DFT results

GGA-PBEsol predicts that polar orthorhombic (Pca21) HfO2 with Ba on 3.12% of the cation sites and compensating vacancies on 1.56% of the O sites ((001) film at -1% biaxial strain, one quasi-random Hf31BaO63 cell, uniform polarization reversal with oxygen crossing the cation planes, through Pbcm) (remark: not checked against measurements) has a barrier height for polarization switching of 151.6 meV per formula unit, an energy of the switched state relative to the initial state, with the dopant sites unchanged of -0.1 meV per formula unit and a spontaneous polarisation along c, taken as half the switched charge of 64.1 μC cm⁻².
r²SCAN+rVV10 gives H2O adsorbed on β-Si3N4(0001) with 6.0 Si-H and 6.0 NH per nm² (coverage 0.67 per nm², intact) a net Bader charge of the adsorbate of -0.02 e and a change in vacuum level on adsorption of -0.10 eV.
ωB97M-V//r²SCAN+rVV10 predicts that the reaction Si-H* + SiMe3(OEt) → Si-SiMe3* + EtOH (ligand exchange on a hydrogen-ended surface) on dimerized Si(100)-(2×1), θ(H) = 1 ML, one H on every dimer atom (slab model with a 1.18 nm² lateral cell) (remark: not checked against measurements) has an activation energy with respect to the adsorbed reactant of 2.07 eV, a TS energy vs. separated reactants of 1.59 eV, an E<sub>b</sub>,rev referenced to the adsorbed products of 1.31 eV and a ΔE‡_overall, largest rise from any state to a subsequent one, desorption step included of 2.07 eV.
rev-vdW-DF2 predicts that the reaction TaCl4* → TaCl3* + Cl* on N-terminated ε-TaN(10-11) (remark: this method puts whole depositions too far uphill) has a Δ<sub>r</sub>E for separately adsorbed species of -0.67 eV.